Calculated properties

Compound & Space group & System & Functional & Result \\
\hline
BiCo$_2$GaO$_5$ & P$\bar{1}$, #2 & - & r2SCAN+U+rVV10 & formation energy -1.47 eV per atom \\
KCuO$_2$ & Fd$\bar{3}$m, #227 & - & r2SCAN+U & bulk modulus 111 GPa \\
Ti$_7$WCo$_{16}$Si$_8$ & Fm$\bar{3}$m, #225 & (110) facet & r2SCAN & surface energy 2.42 J/m² \\
HfMoO4 & P21/c & - & r2SCAN+U & calculated least direct gap 2.97 eV \\
LiCuMg$_5$NiO$_8$ & Immm, #71 & - & r2SCAN+U & formation energy -2.40 eV per atom \\
ZrRu$_2$O$_7$ & C2/c, #15 & - & r2SCAN+rVV10 & largest atomic moment 1.06 μB; magnetisation 0.00 T; lead of parallel spins over the best other order -163 meV per magnetic atom \\
Cu5InTe4 & P4/mmm & - & r2SCAN+rVV10 & density 6.25 g/cm³; energy above competing phases 209 meV/atom; cohesive energy 3.30 eV/atom; states at Fermi level 0.26 per eV per atom \\
Pd6CuCd5 & Immm & (100) surface & r2SCAN & surface energy 1.20 J/m² \\